DFT results

V substituting for Si (site 2 of 2) in SiO2 [Ibam] (1 in 12) was studied in SOGGA, where its net spin moment of the cell equals 0.999 μB and its largest spin moment on one atom equals 0.898 μB.
Within DFT (r2SCAN), Cs3ClBr2 (10-10) [P-3m1] (8.7 Å thick film) is found to have an electron affinity of 1.28 eV.
B substituting for C (site 2 of 4) in Si3C2Sn [P3m1] (1 in 12) was studied in hybrid DFT (HSE06) (remark: doubtful: it includes the strain energy of another functional's geometry), where its substitution energy equals -1.14 eV.
Y8FeGa2 (110) [C2/m] (14.3 Å thick film) was studied in r2SCAN+rVV10, where its surface energy equals 1.17 J/m².
Within DFT (r2SCAN), Sc8C2N2Se3S [C2/m] is found to have a volume of 15.6 Å³ per atom.
Mg2GaAl2 (001) [P2/m] (13.8 Å thick film) was studied in r2SCAN+D3(BJ), where its work function equals 4.22 eV.
Within PET-OMat-S (machine-learned potential), VNi [P4/mmm] is found to have a shear modulus (Hill average) of 86.92 GPa, a Young's modulus (Hill average) of 226.8 GPa, an elastic constant C11 of 357.9 GPa, an elastic constant C12 of 95.63 GPa, an elastic constant C13 of 123.4 GPa and an elastic constant C33 of 339.6 GPa.
Within r2SCAN+SOC, InGaNSb (100) [Pmn2_1] (9.6 Å thick film) is found to have a computed smallest direct gap of 0.672 eV.
V2CoNi2Si4 (100) [I4mm] (7.5 Å thick film) was studied in DFT (PBEsol), where its magnetic moment equals 0.12 μB per atom.
Within HISS, V5Cr4Zn (110) [P4/mmm] (4.1 Å thick film) is found to have a work function of 4.59 eV.
Within hybrid DFT (HSE06), the point defect C(i)^0 in Ca2ZnGa7 [P-4m2] (30-site supercell) is found to have a density of states within about 0.4 eV of the Fermi level of 0.204 states/eV per atom.
Within DFT (PBEsol), the point defect Hg(In) in InCrO2 [R-3m] (substitution level 1/7) is found to have a density of states within about 0.4 eV of the Fermi level of 0.375 states/eV per atom, a spin polarisation near the Fermi level of 77.71 %, a net spin moment of the cell of 19.74 μB and a largest spin moment on one atom of 2.469 μB.